First-principles data

Task: estimate the DD-PBE0 on HSE06 geometries result for Pt substituting for Hf in HZO (space group Pc, no. 7) (polar orthorhombic phase, Hf and Zr in alternate (001) planes, charge -1, spin 1/2, about C1 symmetry, nucleus: Pt with 5 O at 2.02 to 2.20 Å, part of the defect and with the most spin) (remark: transition-metal guests' couplings missed their lab check; the orbital term is left out, and may be large).
Answer: anisotropic ¹⁹⁵Pt hyperfine coupling constant b (A∥ = a + 2b) 233 MHz